Computed values

## clean Ge(001)-(2×1) surface, reaction BH3(g) → BH2* + H* (dissociative adsorption) at neighbouring atoms of two dimers in one row (bare Ge and bare Ge), surface supercell of 2.56 nm²
transition-state theory on rev-vdW-DF2//r²SCAN+rVV10 results
remark: r2SCAN+rVV10 missed its lab check on barriers
log10[k(300 °C)/s⁻¹], starting from the adsorbed state: 7.9
log10[k(400 °C)/s⁻¹], starting from the adsorbed state: 8.7
log10[k(500 °C)/s⁻¹], starting from the adsorbed state: 9.2

## otherwise bare Si(001)-(2×1), reaction SiH2Cl* → SiH2* + Cl* (decomposition of an adsorbed fragment; the group's Cl moves to a surface Si atom that is three or more bonds from its site, and its Si atom bonds to a surface Si atom that is two bonds from its site) at the two atoms of one dimer (Ge-SiH2Cl and Ge-Cl), surface supercell of 2.36 nm²
transition-state theory on rev-vdW-DF2//r²SCAN+rVV10 results
remark: r2SCAN+rVV10 missed its lab check on barriers; a state with two lone dangling bonds may have a lower, spin-polarized form
log10[k(400 °C)/s⁻¹]: 7.9
log10[k(600 °C)/s⁻¹]: 8.8
log10[k(800 °C)/s⁻¹]: 9.3
log10[k(1000 °C)/s⁻¹]: 9.7

## (2×1)-reconstructed Si(001) slab with the remaining surface sites capped by Cl atoms, reaction C2H4(g) → C2H4* (addition to dangling bonds; one C atom bonds to each site) at the two atoms of one dimer (bare Si and bare Si), simulation cell of area 2.36 nm²
transition-state theory on rev-vdW-DF2//r²SCAN+rVV10 results
remark: r2SCAN+rVV10 missed its lab check on barriers
base-10 log of the elementary-step rate constant, in s⁻¹, from the adsorbed initial state at 400 °C: 11.9
base-10 log of the elementary-step rate constant, in s⁻¹, from the adsorbed initial state at 600 °C: 12.0
base-10 log of the elementary-step rate constant, in s⁻¹, from the adsorbed initial state at 800 °C: 12.1
base-10 log of the elementary-step rate constant, in s⁻¹, from the adsorbed initial state at 1000 °C: 12.2

## H-covered 4H-SiC(0001) with one adatom bound to each topmost Si, etch step (*C)2SiF2 + HF(g) + H2O(g) → (*C)SiF3 + *CH + H2O(g) (HF breaking the Si-C back bond, with H2O as the proton's relay; once the site has reacted with 1 HF), in-plane cell area of 0.98 nm²
transition-state theory on RPBE//r²SCAN+rVV10 results
remark: r2SCAN+rVV10 missed its lab check on barriers; on the hexagonally stacked one of this polytype's two terraces
log base 10 of the per-second reaction rate constant of the adsorbed species at 25 °C: -39.6
log base 10 of the per-second reaction rate constant of the adsorbed species at 250 °C: -18.3